{"formula": "cubic diamond (carbon)", "case": "substitutional Sb, charge state q = 0, spin S = 1/2", "xc": "DFT (r2SCAN)", "remark": "rough, as its electronic state depends on the k-points", "nearest-neighbor Sb–C distance (3 C atoms) [angstrom]": 1.88, "Sb–C distance (4th nearest C atom) [angstrom]": 1.90}